Simulation summary

Calculations on a SrMg2Ir2(100) slab (#139) (film thickness 8.7 Å) with r²SCAN yield a work function φ of 3.64 eV.

Calculations on Ta2Ru3In (#123) with PBEsol yield an average DOS within approximately ±0.4 eV of the Fermi level of 0.767 states/eV per atom.